First-principles data

compound, space group, system, functional, remark, result
Tl3OCl, "C2/m, no. 12", -, r²SCAN, -, CBM effective mass 0.36 m_e
Ta4NbCN4, "P3m1, no. 156", -, r²SCAN, -, "phonon contribution to the basal-plane electrical resistivity at 300 K 16.39 micro-ohm cm; ρc (phonon-limited, 300 K) 278.7 micro-ohm cm; electron-phonon mass enhancement parameter λ 0.237; mean free path le of conduction electrons at 300 K 10.07 nm"
CaSiN2, I-42d, -, HSE06+BSE, -, electron–hole binding energy of the lowest direct excitonic state 0.517 eV; spectral position of the lowest-energy bright exciton 5.070 eV; refractive index at 589 nm including excitonic effects 2.260
Ag2Ga2S3Te, "C2, no. 5", +0.75% biaxial strain in the (010) plane, GGA-PBEsol, without LO-TO splitting, highest optical phonon frequency at Γ 334 cm-1
MgCd3Zn3Te7, R3m, -, PET-OMat-S (machine-learned potential), -, bulk modulus 37 GPa
SrCaZn2Cl8, I-4, +3.6% shear strain between [001] and [110], r²SCAN+D4+SOC, -, computed direct band gap 5.115 eV
As2Sb2S3, "R-3m, no. 166", -, DFT-LDA, -, formation enthalpy -0.09 eV/atom
TaW2MoN4, "Amm2, no. 38", -, r²SCAN+SOC, -, D(E) averaged from about 0.2 eV below to about 0.2 eV above EF 0.419 states/eV per atom
Cu2ZnIn2Se4S, "Cm, no. 8", -, PBEsol+D3(BJ), doubtful: it includes the strain energy of another functional's geometry, energy relative to the composition-weighted average of Cu2ZnIn2S5 and Cu2ZnIn2Se5 in their Cm forms -0.550 meV per atom
Ti3C, "Cmmm, no. 65", -, r²SCAN+D3(BJ)-ATM, -, average volume per atom 14.3 Å³ per atom
lithium orthoniobate (Li3NbO4), "I-42m, no. 121", -, GAM, -, min. optical phonon freq. at Γ (imag. as negative) 247.6 cm-1; mean electronic dielectric constant ε∞ 3.042; mean long-wavelength refractive index 1.744; birefringence Δn (ne − no) -0.009
V5Cr, "P4/mmm, no. 123", on the lattice of Ta5Cr, r²SCAN, doubtful, net magnetic moment μ 0.31 μ_B/atom
TiGeO4, "I-4m2, no. 119", -, M06, -, computed direct band gap 4.778 eV
ScIrSi3, "I4mm, no. 107", -, GGA-PBEsol, -, formation enthalpy -0.68 eV/atom
Sr5SSe4, "I4/mmm, no. 139", -, MACE-MPA-0 (machine-learned potential), -, G_VRH 29.19 GPa; E_VRH 71.53 GPa; c11 80.15 GPa; c12 32.54 GPa; c13 17.32 GPa; c33 96.08 GPa
HfPbGe2O8, Cmmm, -, GGA-PBEsol, -, bulk modulus 203 GPa